DFT (r2SCAN) run on orthorhombic Mn3Ir3Co3Pb2Si in Imm2 finished: density of states within about 0.4 eV of the Fermi energy = 0.352 states/eV per atom, spin polarisation of the electronic states near the Fermi level = 37.17 %, GH = 58.79 GPa, VRH Young's modulus = 158.3 GPa, highest phonon frequency at q = 0 for the cell used in the calculation = 331.4 cm-1, maximum local spin moment = 3.768 Bohr magnetons
PBEsol+D3(BJ) run on cubic Hg3ZnS4 in P-43m finished: calculated energy gap between occupied and unoccupied states = 0.000 eV
BEEF-vdW run on cubic ZrNi2Sn in Fm-3m finished: E_form = -0.51 eV per atom
r²SCAN+rVV10 run on orthorhombic Cd3Se2Te in Fdd2, point defect V_{Cd} (q = 0) (site 3 of 3), 24-site supercell (remark: doubtful) finished: net spin magnetic moment per cell = 0.487 Bohr magnetons, maximum local spin moment = 0.107 Bohr magnetons